DFT results

Crystal, System, Functional, Remark, "ΔE_ads, reactive, from the gas phase (exothermic < 0) [eV]"
Si2H6 on β-Ga2O3(010) with a fluorinated surface of 2.9 terminal and 8.7 bridging F per nm², "coverage 0.73 per nm², reacted: split into SiH2F (with F from the surface, on O) and SiH4 (unbound), 1 Si-H and 1 Si-Si bonds opened and 1 Si-H bond formed", HSE06-D3//r2SCAN+rVV10, "not checked against measurements; the surface is metastable, as it has a lower form; other products may be lower", -1.13